Calculated properties

We ran r2SCAN + spin-orbit coupling on tetragonal AlGaMgTe₄ (No. 82) and found that its undoped carriers of each sign (900 K) is 5.8e+15 per cm³.

We ran r2SCAN + spin-orbit coupling on triclinic CuY₃O₆ (No. 2) (remark: The undoped crystal's own electrons and holes change the coefficient by 10 μV/K or more up to 10¹⁸ per cm³ at 900 K, and the second set's often at heavier doping and lower temperature too. Those values hang on the gap, and on giving electrons and holes the same relaxation time. r2SCAN usually makes a gap too narrow. HSE06 gives these bands a gap of 2.26 eV) and found that its undoped carriers of each sign (600 K) is 1.2e+16 per cm³ and its undoped carriers of each sign (900 K) is 8.3e+17 per cm³.

When tetragonal AlZn₂CuTe₄ (No. 121) is calculated with r2SCAN + spin-orbit coupling, the undoped carriers of each sign (900 K) is 2.4e+15 per cm³.

When orthorhombic InCuTeS (No. 24) is calculated with HSE06 + spin-orbit coupling, the undoped carriers of each sign (600 K) is 9.5e+15 per cm³ and the undoped carriers of each sign (900 K) is 2.3e+17 per cm³.

When ScPtBi (F-43m) is calculated with r2SCAN + spin-orbit coupling (remark: The undoped crystal's own electrons and holes change the coefficient by 10 μV/K or more up to 10¹⁹ per cm³ at 300 K, up to 10²⁰ at 600 K and up to 10²⁰ at 900 K, and the second set's often at heavier doping and lower temperature too. Those values, of which some even have their sign reversed, hang on the gap, and on giving electrons and holes the same relaxation time. HSE06 gives these bands no gap), the undoped carriers of each sign (300 K) is 5.9e+18 per cm³, the undoped carriers of each sign (600 K) is 1.9e+19 per cm³ and the undoped carriers of each sign (900 K) is 4.2e+19 per cm³.

When orthorhombic CuYBaSeS₂ (No. 63) is calculated with HSE06 + spin-orbit coupling, the undoped carriers of each sign (900 K) is 3.8e+14 per cm³.

We ran r2SCAN + spin-orbit coupling on monoclinic GaCd₂CuS₄ (No. 8) (remark: The undoped crystal's own electrons and holes change the coefficient by 10 μV/K or more up to 10¹⁸ per cm³ at 300 K, up to 10¹⁹ at 600 K and up to 10²⁰ at 900 K, and the second set's often at heavier doping and lower temperature too. Those values, of which some even have their sign reversed, hang on the gap, and on giving electrons and holes the same relaxation time. r2SCAN usually makes a gap too narrow. HSE06 gives these bands a gap of 1.13 eV) and found that its undoped carriers of each sign (300 K) is 5.7e+16 per cm³, its undoped carriers of each sign (600 K) is 2.4e+18 per cm³ and its undoped carriers of each sign (900 K) is 1.1e+19 per cm³.

We ran HSE06 + spin-orbit coupling on orthorhombic Rh₂CaB₂ (No. 70) and found that its undoped carriers of each sign (300 K) is 6.9e+20 per cm³, its undoped carriers of each sign (600 K) is 7.3e+20 per cm³ and its undoped carriers of each sign (900 K) is 8.1e+20 per cm³.

We ran r2SCAN + spin-orbit coupling on monoclinic AlAgP₂Se₆ (No. 5) and found that its undoped carriers of each sign (900 K) is 8.2e+15 per cm³.

When orthorhombic CdSiAsP (No. 24) is calculated with r2SCAN + spin-orbit coupling, the undoped carriers of each sign (900 K) is 6.3e+15 per cm³.

We ran r2SCAN + spin-orbit coupling on cubic AuSr₂Sb (No. 225) (remark: The undoped crystal's own electrons and holes change the coefficient by 10 μV/K or more up to 10¹⁸ per cm³ at 600 K and up to 10¹⁹ at 900 K, and the second set's often at heavier doping and lower temperature too. Those values hang on the gap, and on giving electrons and holes the same relaxation time. r2SCAN usually makes a gap too narrow. HSE06 gives these bands a gap of 0.70 eV) and found that its undoped carriers of each sign (600 K) is 1.1e+17 per cm³ and its undoped carriers of each sign (900 K) is 2.4e+18 per cm³.

When shandite-type Pb₂Pd₃S₂ is calculated with r2SCAN + spin-orbit coupling (remark: The undoped crystal's own electrons and holes change the coefficient by 10 μV/K or more up to 10²¹ per cm³ at 300 K, up to 10²¹ at 600 K and up to 10²¹ at 900 K, and the second set's often at heavier doping and lower temperature too. Those values, of which some even have their sign reversed, hang on the overlap, and on giving electrons and holes the same relaxation time. r2SCAN can close a real gap), the undoped carriers of each sign (300 K) is 3.5e+20 per cm³, the undoped carriers of each sign (600 K) is 5.6e+20 per cm³ and the undoped carriers of each sign (900 K) is 7.9e+20 per cm³.

When orthorhombic CdAg₂GeS₄ (No. 33) is calculated with r2SCAN + spin-orbit coupling (remark: The undoped crystal's own electrons and holes change the coefficient by 10 μV/K or more up to 10¹⁸ per cm³ at 900 K, and the second set's often at heavier doping and lower temperature too. Those values hang on the gap, and on giving electrons and holes the same relaxation time. r2SCAN usually makes a gap too narrow. HSE06 gives these bands a gap of 2.00 eV), the undoped carriers of each sign (900 K) is 2e+16 per cm³.

When SnSe5 (C2/m) is calculated with r2SCAN + spin-orbit coupling (remark: The undoped crystal's own electrons and holes change the coefficient by 10 μV/K or more up to 10¹⁸ per cm³ at 600 K and up to 10¹⁹ at 900 K, and the second set's often at heavier doping and lower temperature too. Those values, of which some even have their sign reversed, hang on the gap, and on giving electrons and holes the same relaxation time. r2SCAN usually makes a gap too narrow. HSE06 gives these bands a gap of 0.76 eV), the undoped carriers of each sign (300 K) is 1.1e+15 per cm³, the undoped carriers of each sign (600 K) is 5e+17 per cm³ and the undoped carriers of each sign (900 K) is 5.7e+18 per cm³.

When orthorhombic CuYBaTeSe₂ (No. 63) is calculated with r2SCAN + spin-orbit coupling (remark: The undoped crystal's own electrons and holes change the coefficient by 10 μV/K or more up to 10¹⁸ per cm³ at 900 K, and the second set's often at heavier doping and lower temperature too. Those values hang on the gap, and on giving electrons and holes the same relaxation time. r2SCAN usually makes a gap too narrow. HSE06 gives these bands a gap of 1.32 eV), the undoped carriers of each sign (600 K) is 6.8e+15 per cm³ and the undoped carriers of each sign (900 K) is 2.6e+17 per cm³.

When orthorhombic SnSrS₃ (No. 62) is calculated with r2SCAN + spin-orbit coupling (remark: The undoped crystal's own electrons and holes change the coefficient by 10 μV/K or more up to 10¹⁸ per cm³ at 900 K, and the second set's often at heavier doping and lower temperature too. Those values hang on the gap, and on giving electrons and holes the same relaxation time. r2SCAN usually makes a gap too narrow. HSE06 gives these bands a gap of 1.61 eV), the undoped carriers of each sign (600 K) is 3.8e+15 per cm³ and the undoped carriers of each sign (900 K) is 2.6e+17 per cm³.